Computed values

| compound | system | theory | remark | result |
|---|---|---|---|---|
| bare tetragonal W2N(001), of the β-Mo2N type | etch step CCl4(g) → C (on 5 W) + 4 Cl (each on 2 W) (CCl4 breaking its C-Cl bond), 1.46 nm² slab cell | RPBE//r²SCAN+rVV10 | not checked against measurements; its electronic state is in doubt; the surface is metastable, as it has a lower form | ΔE from the separated reactants to the product -8.52 eV |
| the reaction CHCHCCCHCHCCH* → CHCCHCHCC* + C2H2* on Rh(100) | - | optB88-vdW//rev-vdW-DF2 | not checked against measurements | reaction energy with each species adsorbed separately -0.37 eV |
| amorphous SrTiO3 | reaction Ti-O + HF → Ti-F + H-O of one molecule with one Ti-O bond, at one 1.78 Å bond picked as typical, with the attacked Ti bonded to 4 O, and the leaving O to 1 Ti and 3 Sr at angles of 99°, 108° and 133° to the bond | r²SCAN on r²SCAN+rVV10 geometries | the same calculation in r2SCAN+rVV10 missed its lab check on reaction energies; a learned potential made the glass; other bonds change too; the search is unsure in glasses with a metal; the molecule splits at another bond first; the attacked bond doesn't fully break | reaction energy ΔE referenced to the isolated molecule and the bare glass, negative if favorable -1.27 eV |
| the reaction N2O* → NO* + N* on Ir(111) precovered with 7.8 Cl per nm² | 1.03 nm² cell | optB88-vdW//rev-vdW-DF2 | not checked against measurements; the layer rearranges into a higher form than its reference, and a lower one may exist; the search may have missed a lower arrangement of the layer | reaction energy with each species adsorbed separately -0.31 eV |
| reaction Ru(Me-amd)2(CO)2* → Ru(Me-amd)(CO)2* + Me-amd* on Ru(10-15) precovered with 23.6 B per nm² | 1.69 nm² cell, Me-amd: N,N'-dimethylacetamidinate | rev-vdW-DF2 | this method puts whole depositions too far uphill; the search may have missed a lower arrangement of the layer | reaction energy with each species adsorbed separately -4.32 eV |
| reaction Mo(cyclo[CCHCHCHCHCH])* → Mo* + cyclo[CCHCHCHCHCH]* on Mo/Si-terminated tetragonal MoSi2(110) | - | RPBE//rev-vdW-DF2 | this method puts whole depositions too far uphill | reaction energy with each species adsorbed separately 1.63 eV |
| reaction Al(N(CH3)2)2(acac)* → Al(N(CH3)2)2* + acac* on Al/Cu-terminated θ-CuAl2(101) | acac: acetylacetonate | RPBE//rev-vdW-DF2 | this method puts whole depositions too far uphill | reaction energy with each species adsorbed separately 0.44 eV |
| AlH3Cl* dissociation to AlH3* + Cl* on the (110) face of Al-terminated D0₂₃ (ZrAl3-type) ZrAl3 | - | RPBE//rev-vdW-DF2 | this method puts whole depositions too far uphill | reaction energy with each species adsorbed separately -0.37 eV |
| the reaction SiH2F2* → SiHF2* + H* on Si-terminated ZrSi2(021) (axes c < a < b) | - | r²SCAN+rVV10//rev-vdW-DF2 | not checked against measurements | reaction energy with each species adsorbed separately -1.29 eV |
| PH2* → PH* + H* on Al/Cu-terminated η2-CuAl(001) (axes b < c < a) | - | rev-vdW-DF2 | not checked against measurements | reaction energy with each species adsorbed separately -0.03 eV |
| *AlHI2 → *AlI2 + *H on Ni2Al3(10-11) (Al-terminated) | - | RPBE//rev-vdW-DF2 | this method puts whole depositions too far uphill | reaction energy with each species adsorbed separately -0.01 eV |
| bare cubic TaN(100), distorted | reaction MoO2Cl2 → MoO2Cl* + Cl* (dissociative adsorption), 1.54 nm² cell | RPBE//r²SCAN+rVV10 | not checked against measurements; its electronic state is in doubt; the ideal slab's distortion is peculiar to this cell | reaction energy at the most stable site found, from separated reactants to product -3.48 eV |
| the reaction SiH2I2* → SiHI2* + H* on Ni/Si-terminated NiSi(111) precovered with 0.6 iPr-dad per nm² | 1.54 nm² cell, iPr-dad: 1,4-diisopropyl-1,4-diazabutadiene | optB88-vdW//rev-vdW-DF2 | not checked against measurements; an adsorbed state may be short-lived | reaction energy with each species adsorbed separately -0.18 eV |
| H-terminated Si0.5Ge0.5(100)-(2×1) with one H per dimer atom | etch step (*Ge)(*Si)GeH2 + H(g) → (*Si)GeH3 + *Ge• (H• breaking the Ge-Ge back bond; once the site has reacted with 1 H2), at a site with one Ge that starts bonded to H at 1.53, H at 1.54, Si at 2.39 and Ge at 2.43 Å, whose 2.43 Å bond breaks, 1.22 nm² cell | r²SCAN+rVV10 | not checked against measurements; one random arrangement of the alloy | reaction energy ΔEr (product relative to isolated reactants) -1.01 eV |
| In-adatom-stabilized clean InN(0001)-(2×2) surface | reaction CH4(g) → CH3* + H* (dissociative adsorption; CH3 goes to the In rest atom and H to the In adatom) at an adatom and the nearest rest atom (bare In and bare In), in-plane supercell area 1.30 nm² | rev-vdW-DF2//r²SCAN+rVV10 | not checked against measurements; its electronic state is in doubt; the path was followed in a higher electronic state | ΔE_rxn from the separated reactants to the product -0.15 eV |
| *CH3NH2 → *CH3NH + *H on NiAl(100) (Al-terminated) | - | rev-vdW-DF2 | not checked against measurements | reaction energy with each species adsorbed separately -0.87 eV |